Computed values

barium hafnium tin oxide (Ba15Hf16SnO48) (No. 107) by r2SCAN0 => net moment 0.00 μB/atom
Cr3Rh5 intermetallic (No. 38) by r²SCAN => net moment 0.22 μB/atom
holmium beryllium sulfide (Ho5BeS4) (No. 87) by r2SCAN+rVV10 (remark: 4f moments left out) => net moment 0.00 μB/atom
barium molybdenum oxide (Ba4Mo3O10) (No. 139) by r²SCAN => net moment 0.00 μB/atom
Li5Tl2 (R-3m) by r²SCAN => net moment 0.00 μB/atom
NaCaMgFeSi4O12 (C2) by r2SCAN+U => net moment 0.00 μB/atom
silver cadmium tin telluride (Ag2CdSnTe4) (No. 121) by HSE06+D3 => net moment 0.00 μB/atom
Ti2W2C3 (C2/m) by r²SCAN => net moment 0.00 μB/atom
SrTiSi2O7 (Cmcm) by r2SCAN+rVV10 => net moment 0.00 μB/atom
BaSr3Ca4Co4(PO4)8 (No. 1) by r2SCAN+U => net moment 0.00 μB/atom
Fe5B3 (I4/mcm) by r²SCAN => net moment 1.45 μB/atom
calcium silver platinum oxide (Ca7AgPt24O48) (No. 65) by r²SCAN (remark: the magnetic order is undecided) => net moment 0.01 μB/atom
GeSb2Se4 (R-3m) by vdW-DF-cx => net moment 0.00 μB/atom
Al28BC21 (No. 146) by r²SCAN => net moment 0.00 μB/atom
lanthanum palladium oxide (La2PdO4) (No. 64) by r²SCAN => net moment 0.00 μB/atom
LiInS2 (P3m1) by r²SCAN => net moment 0.00 μB/atom